First-principles data

diamond-cubic Ge, substitutional phosphorus adjacent to substitutional carbon (P_Ge–C_Ge), overall spin moment 1 μB when the defect charge is 0, 0 μB when it is -1; HISS (remark: the pair isn't bound at some charges; such values missed their lab check); FWHM at 0 K of the luminescence from hole capture by a centre of charge -1 0.15 eV